DFT results

Crystal  Space group  Functional  Lattice constant a [Å]  Lattice constant b [Å]  Lattice constant c [Å]  Density [g/cm³]  Mean distance to the nearest neighbour [Å]  Shortest distance from Ti to its first shell of neighbours [Å]
orthorhombic ordered Hf0.25Zr0.5Ti0.25N  Imm2  DFT (PBE)  3.129  10.81  5.410  8.439  2.231  2.217